DFT results

Cu grown at 400 K and 0.05 ML/s on Cu(100) under a strain of +2% by VASP (PBE) → surface diffusion barrier on terraces 0.575 eV, barrier for diffusion down a step 0.671 eV, log₁₀ of the nucleation density in islands/cm² 12.09, bare seed fraction at 1 ML 10.9 %, fraction of atoms intermixed into the seed by exchange 0.0 %
Cu deposited on Rh(100) at 330 K and 0.05 ML/s by VASP (PBE) → surface diffusion barrier on terraces 0.561 eV, barrier for diffusion down a step 0.402 eV, log₁₀ of the nucleation density in islands/cm² 12.75, bare seed fraction at 1 ML 7.76 %, fraction of atoms intermixed into the seed by exchange 0.0 %
Pd deposited on Rh(100) at 440 K and 0.1 ML/s by GGA-PBE → surface diffusion barrier on terraces 0.725 eV
Pd(100) surface at 310 K under an incident Pd flux of 0.001 ML/s by GGA-PBE → surface diffusion barrier on terraces 0.730 eV, barrier for diffusion down a step 0.856 eV